{"formula": "YCo₂B₆", "sg": "C2/m", "xc": "GGA-PBE", "crystal density [g cm⁻³]": 5.63, "decomposition energy ΔE_d (compound minus competing phases) [meV per atom]": 43, "crystal binding energy relative to isolated atoms [eV per atom]": 6.21, "total DOS at the Fermi energy [per eV per atom]": 0.32}
{"formula": "Ti₅RuSb₃", "sg": "P6₃/mcm", "xc": "r²SCAN", "crystal density [g cm⁻³]": 7.23, "crystal binding energy relative to isolated atoms [eV per atom]": 4.65, "total DOS at the Fermi energy [per eV per atom]": 0.95}
{"formula": "Ba3FeOsO7", "sg": "I4mm", "xc": "r2SCAN+U", "crystal density [g cm⁻³]": 7.27, "decomposition energy ΔE_d (compound minus competing phases) [meV per atom]": 7}
{"formula": "TaFe₃", "sg": "Fm-3m", "xc": "r²SCAN", "crystal density [g cm⁻³]": 11.18, "decomposition energy ΔE_d (compound minus competing phases) [meV per atom]": 47, "crystal binding energy relative to isolated atoms [eV per atom]": 5.50, "total DOS at the Fermi energy [per eV per atom]": 0.58}
{"formula": "LaMg₄Cu", "sg": "P-62m", "xc": "r²SCAN", "crystal density [g cm⁻³]": 3.56, "decomposition energy ΔE_d (compound minus competing phases) [meV per atom]": 11, "crystal binding energy relative to isolated atoms [eV per atom]": 2.57, "total DOS at the Fermi energy [per eV per atom]": 0.63}
{"formula": "ordered ReI₁.₅Cl₂.₅", "sg": "P2/c", "xc": "r2SCAN+rVV10", "crystal density [g cm⁻³]": 5.39, "crystal binding energy relative to isolated atoms [eV per atom]": 3.25}
{"formula": "BaPt₃ZnAl₄", "sg": "Cmcm", "xc": "r2SCAN+rVV10", "crystal density [g cm⁻³]": 8.73, "decomposition energy ΔE_d (compound minus competing phases) [meV per atom]": 12, "crystal binding energy relative to isolated atoms [eV per atom]": 5.03, "total DOS at the Fermi energy [per eV per atom]": 0.38}
{"formula": "K9Cu2As4", "sg": "R-3m", "xc": "GGA-PBE", "crystal density [g cm⁻³]": 2.53, "decomposition energy ΔE_d (compound minus competing phases) [meV per atom]": 14, "crystal binding energy relative to isolated atoms [eV per atom]": 2.13}